First-principles data

Crystal & Space group & System & Method & Remark & Result \\
\hline
wurtzite MgS & P63mc & neutral Mg interstitial, under +1.6% of biaxial strain in the (0001) plane, 36-atom cell, S-rich & LDA & doubtful: it includes the strain energy of another functional's geometry & E$_{f}$ 6.29 eV \\
tetragonal SrHBr(100) & No. 129 & d$_{slab}$ = 8.4 Å & HSE06@PBE & - & calculated energy band gap 4.84 eV \\
SnGe3 & R3m & - & PET-MAD-S 1.6 (machine-learned potential) & - & enthalpy of formation 0.05 eV/atom \\
InAlPSb & R3m & (11-20) surface, 4.3 Å film & HSE06@PBE & - & electron affinity χ 3.39 eV \\
beta-Ge$_{3}$N$_{4}$ & No. 176 & substitutional In impurity at the Ge site (InGe), on 1 of 12 sublattice sites & GGA-PBE & - & lattice constant a 8.235 Å; lattice parameter c 3.154 Å; average of the 4 shortest interatomic distances from the doping site 2.058 Å; relative change in volume per atom 3.383 % \\
monoclinic Ga$_{4}$In$_{2}$N$_{3}$As$_{3}$ & No. 8 & - & PET-MAD-S 1.6 (machine-learned potential) & - & Voigt–Reuss–Hill shear modulus 29.10 GPa; VRH-averaged elastic modulus E 75.91 GPa; ν (Hill average) 0.304 \\
cubic LuFe$_{2}$ intermetallic & No. 227 & neutral interstitial H ($\mathrm{H_{i}}$), 24-atom simulation cell & GGA-PBEsol & - & N(E) within ~0.4 eV of E$_{F}$ 0.850 states/eV per atom; spin polarization near the Fermi level -1.12 %; net μ$_{spin}$ per cell 22.83 Bohr magnetons; maximum spin magnetic moment on a single atom 1.736 Bohr magnetons \\
tetragonal scandium indium nitride (ScInN$_{2}$) & No. 123 & - & PW91 & doubtful: it includes the strain energy of another functional's geometry & excess enthalpy over a mechanical mixture of Fm$\bar{3}$m ScN and Fm$\bar{3}$m InN 74.31 meV/atom \\
tetragonal barium platinum silicide (BaPtSi$_{3}$) & No. 107 & (100) surface, d$_{slab}$ = 4.4 Å & r²SCAN & doubtful: it includes the strain energy of another functional's geometry & γ$_{surf}$ 0.82 J/m2 \\
monoclinic Al$_{8}$P$_{3}$As$_{5}$ & No. 6 & neutral As vacancy defect (VAs) (site 2 of 5), 32-atom simulation cell & GGA-PBEsol & doubtful & net μ$_{spin}$ per cell 0.447 Bohr magnetons; maximum spin magnetic moment on a single atom 0.028 Bohr magnetons \\
Ni2AuSn & - & (110) film, about 9 Å thick, with Si for the outermost Sn & GGA-PBEsol & - & average nearest-neighbor distance 2.457 Å; vertical height h between the lowest and highest atoms 6.490 Å; first-neighbor distance from a substitutional site to the film's host atoms 2.295 Å \\
MgHg3S4 & P3m1 & - & MACE-MPA-0 (machine-learned potential) & - & volume per atom 26.1 Å³ per atom \\